{"compound": "Rh2Pt2Cu3", "space_group": "C2/m", "method": "r2SCAN meta-GGA", "mean distance from the Rh site to its 12 nearest neighbours [Å]": 2.667}
{"compound": "NiAgRh3", "space_group": "Cm", "method": "DFT (PBEsol)", "mean distance from the Rh site to its 12 nearest neighbours [Å]": 2.674}
{"compound": "Fe3RhNi8", "space_group": "C2/m", "method": "DFT (PBEsol)", "mean distance from the Rh site to its 12 nearest neighbours [Å]": 2.509}
{"compound": "Ir2Co8NiRh", "space_group": "C2", "method": "DFT (PBEsol)", "mean distance from the Rh site to its 12 nearest neighbours [Å]": 2.548}